Mo$_2$W$_2$P$_5$As$_3$ (space group Cm, #8), at p = 3 GPa / PET-OMAD-S (machine-learned potential) / atomic volume: 15.1 Å³/atom
CuNi$_2$Ti$_3$ (space group P-3m1, #164) / EAM (force field) / atomic volume: 14.3 Å³/atom
MoZrSi$_2$C$_4$ (space group P3m1, #156) / r2SCAN+SOC / atomic volume: 12.5 Å³/atom
Ti$_2$ZrHfSe$_2$Te$_6$ (space group Pm, #6) / rev-vdW-DF2 / atomic volume: 27.0 Å³/atom